DFT results

[r2SCAN] Zr3Ta2Ge3 (space group P63/mcm), Nb substituting for Zr, 1 in 12: mean density of states in a window of roughly ±0.4 eV centred on E_F = 0.543 states/eV per atom
[r2SCAN+SOC] NbMo2Se2Te4 (space group #156), neutral tellurium-site vacancy (site 3 of 4), 36-atom supercell (remark: doubtful: the cells may differ in a second way, such as a distortion that only some of them made, so their differences needn't come from the stated change): mean density of states in a window of roughly ±0.4 eV centred on E_F = 0.420 states/eV per atom
[BEEF-vdW] CaPtSb (space group Pnma): mean density of states in a window of roughly ±0.4 eV centred on E_F = 0.419 states/eV per atom
[r2SCAN+D3(BJ)-ATM] La3Ag2 (space group Fmmm): mean density of states in a window of roughly ±0.4 eV centred on E_F = 1.079 states/eV per atom
[LDA] Si2GeSn (space group Pmm2), neutral Sn vacancy (next to 2 Ge and 2 Sn), 32-atom cell: mean density of states in a window of roughly ±0.4 eV centred on E_F = 0.189 states/eV per atom
[HSE06] K2N2F (space group #2), carbon on the nitrogen site, 1/14 substitution: mean density of states in a window of roughly ±0.4 eV centred on E_F = 0.261 states/eV per atom
[r2SCAN] V3Mn2Co intermetallic (space group #123), neutral manganese-site vacancy, 24-atom supercell (remark: doubtful): mean density of states in a window of roughly ±0.4 eV centred on E_F = 0.945 states/eV per atom, spin polarization P close to the Fermi level = -7.19 %, net spin magnetisation per cell = 1.892 μB, largest local magnetic moment (spin contribution) = 2.524 μB
[WC] molybdenum phosphide (MoP2) (space group #36), silver on the molybdenum site, with 25% silver: mean density of states in a window of roughly ±0.4 eV centred on E_F = 0.332 states/eV per atom
[HSE06] InBiO2 (space group R-3m) (remark: doubtful): mean density of states in a window of roughly ±0.4 eV centred on E_F = 0.170 states/eV per atom
[PBEsol] Ti3Zn3N (space group Fd-3m), V substituting for Ti, 1 in 12: mean density of states in a window of roughly ±0.4 eV centred on E_F = 0.691 states/eV per atom
[r2SCAN] Ca2ScAg3 intermetallic (space group #123), indium on the silver site (14-fold site), 1/12 substitution: mean density of states in a window of roughly ±0.4 eV centred on E_F = 0.691 states/eV per atom
[PBEsol] barium copper germanide (Ba2CuGe3) (space group #69), neutral germanium-site vacancy (site 1 of 2), 24-atom supercell: mean density of states in a window of roughly ±0.4 eV centred on E_F = 0.449 states/eV per atom
[r2SCAN] Ti2MnPd9 intermetallic (space group #123), rhenium on the manganese site, 1/4 substitution: mean density of states in a window of roughly ±0.4 eV centred on E_F = 0.378 states/eV per atom, spin polarization P close to the Fermi level = 12.98 %, net spin magnetisation per cell = 14.47 μB, largest local magnetic moment (spin contribution) = 4.397 μB
[PBEsol] Sc3Cu3SiGe2 (space group #157), platinum on the copper site, 1/9 substitution: mean density of states in a window of roughly ±0.4 eV centred on E_F = 0.310 states/eV per atom
[r2SCAN] SrNb6Sn6 (space group P6/mmm), neutral Nb vacancy, 26-atom cell: mean density of states in a window of roughly ±0.4 eV centred on E_F = 0.646 states/eV per atom
[PBEsol] A15 Mo3Sn (space group #223), sodium on the tin site, 1/8 substitution: mean density of states in a window of roughly ±0.4 eV centred on E_F = 0.558 states/eV per atom